First-principles data

| Crystal | Space group | System | Theory | Remark | Harmonic mean of the directional hole effective masses [m_e] |
|---|---|---|---|---|---|
| Sn₂GeZnO₄ | Pm, no. 6 | two-dimensional crystal, 1L | optB88-vdW | - | 4.149 |
| InGaAlAs₃ | P3m1, no. 156 | - | rSCAN | - | 0.131 |
| Ge₃N₄ | I4̄3d, no. 220 | - | DFT-PBEsol | doubtful | 1.448 |
| PbSb₂O₃S₃ | Cm, no. 8 | - | LAK | - | 1.354 |